Within PBEsol, neutral interstitial Ge in AgGe2Sr2 (C2/m, monoclinic) (30-site supercell, all Δμ = 0 relative to the elemental phases) is found to have an E_f of 1.2 eV.

The (11-20) surface of Ag5Al3 (R3m) (7.3 Å film) was studied in r2SCAN+D3(BJ)-ATM (remark: doubtful: it includes the strain energy of another functional's geometry), where its specific surface energy equals 1.2 J m⁻².

Within HSE06, a substitutional Br impurity at the O site (site 2 of 2) in AlO6Sc3 (R-3, rhombohedral) (sublattice concentration 1/24) is found to have a lattice constant a of 8.767 Å, a lattice constant c of 10.21 Å, a mean distance between the dopant and its 4 nearest neighbours of 2.590 Å and a per-atom volume change ΔV/V0 of 3.176 %.

HfPd4Sc3 (R-3m, rhombohedral) was studied in HISS, where its calculated electronic band gap equals 0.0 eV.

A (001) slab of CoGeNb (Pnma, orthorhombic) (film 10.6 angstroms in thickness) was studied in PBEsol, where its specific surface energy equals 3.0 J m⁻².

A neutral Rh vacancy in Sr2Rh2GeSi (P4mm) (24-atom cell, from the pure elements) was studied in r2SCAN+rVV10, where its E_f equals 2.7 eV.

The (11-20) surface of NaBC (P63/mmc) (4.2 Å film) was studied in HSE06, where its average nearest-neighbor distance ⟨dNN⟩ equals 1.809 Å, its distance between the top and bottom atomic planes of the slab equals 4.175 Å and its smallest interatomic separation equals 1.411 Å.

A substitutional Ir impurity at the Pt site (next to 3 Ag and 9 Pt) in Ag2Pt3 (P-3m1, trigonal) (sublattice concentration 1/21) was studied in r2SCAN, where its lattice constant a equals 2.768 Å, its lattice constant c equals 11.95 Å, its mean distance between the dopant and its 12 nearest neighbours equals 2.810 Å and its per-atom volume change ΔV/V0 equals -0.143 %.

Within r2SCAN, a neutral Au-on-Ag antisite in Au3Ag (Pmm2) (32-atom cell) is found to have an electronic DOS in a window of about ±0.4 eV centered on the Fermi energy of 0.259 states/eV per atom.

A neutral S interstitial in Sb2STe2 (Cm) (30-atom cell, from the pure elements) was studied in PET-OMAD-S+D3(BJ) (machine-learned potential), where its E_f equals 1.2 eV.

Within LDA, Al substituting for Ga in BaCaZn2Ga2 (P-3m1) (1 in 8) is found to have an electronic DOS in a window of about ±0.4 eV centered on the Fermi energy of 0.524 states/eV per atom.

A (010) slab of Sn2Te5 (C2/m, monoclinic) (film 10.7 angstroms in thickness) was studied in WC (remark: doubtful: it includes the strain energy of another functional's geometry), where its specific surface energy equals 0.4 J m⁻².

A (110) slab of CoCu3Ni (I4mm, tetragonal) (film 3.5 angstroms in thickness) was studied in HSE06 (remark: doubtful: the cells may be in different spin or electronic states, so their differences needn't come from the stated change), where its electronic DOS in a window of about ±0.2 eV centered on the Fermi energy equals 0.251 states/eV per atom, its spin polarization near the Fermi level equals -10.66 % and its maximum local spin moment equals 2.050 μB.

Neutral interstitial Nb in Ba3KNb4O12 (P4/mmm, tetragonal) (40-site supercell, all Δμ = 0 relative to the elemental phases) was studied in r2SCAN+SOC, where its E_f equals 6.8 eV.

Sr2Pd4As3 (I-4m2) was studied in SCAN+rVV10 (remark: doubtful: it includes the strain energy of another functional's geometry), where its formation enthalpy equals -0.9 eV/atom.

CoCuPt2 (P4/mmm, tetragonal) was studied in PBEsol, where its net magnetization equals 0.6 μB per atom.

Within r2SCAN+SOC, Ta substituting for Zr in rock-salt ZrN (Fm-3m) (1 in 27) is found to have an electronic DOS in a window of about ±0.4 eV centered on the Fermi energy of 0.318 states/eV per atom.

Within PBEsol, a neutral Ti vacancy (next to 6 N) in CMoNTi (P-3m1, trigonal) (32-site supercell, all Δμ = 0 relative to the elemental phases) is found to have an E_f of 3.0 eV.

Within r2SCAN, a neutral C vacancy in AlCOY (P63mc, hexagonal) (simulation box of 32 atoms) is found to have an average outward breathing displacement of the defect's nearest neighbours of 0.178 Å and a largest displacement of a host atom of 0.189 Å.

Within PBEsol, a (111) slab of Al2OY6 (Fm-3m, cubic) (film 10.9 angstroms in thickness) is found to have an electronic DOS in a window of about ±0.2 eV centered on the Fermi energy of 1.131 states/eV per atom.

Within HSE06, a neutral Au antisite on the Zn site (5-fold site) in Au4Ba2GaZn3 (P-4m2, tetragonal) (30-site supercell, all Δμ = 0 relative to the elemental phases) (remark: doubtful: it includes the strain energy of another functional's geometry) is found to have an E_f of 0.0 eV.

Within r2SCAN, a substitutional Bi impurity at the Sn site in A15 Mo3Sn (sublattice concentration 1/8) is found to have an electronic DOS in a window of about ±0.4 eV centered on the Fermi energy of 0.564 states/eV per atom.

Zr4Au4AlGa3 (P-43m) was studied in r2SCAN, where its Debye characteristic temperature from elastic data equals 296.9 K.

Within PBEsol, neutral O in an interstitial position in Fe6Ni5Pd (Cmmm, orthorhombic) (36-site supercell, all Δμ = 0 relative to the elemental phases) (remark: doubtful) is found to have an E_f of 1.1 eV.